Simulation summary

- GaTaHf (#46): PBEsol heat of formation -0.37 eV per atom
- Zn$_2$SnMgTe$_4$ (#82), fixed CdSnZn$_2$Te$_4$ cell: LDA calculated direct gap E$_g$,dir 1.164 eV
- BaFBr (#187): r²SCAN (remark: without LO-TO splitting) ω$_{max}$(Γ) 260 cm-1
- BaWF6 (P312): SCAN+rVV10 heat of formation -3.00 eV per atom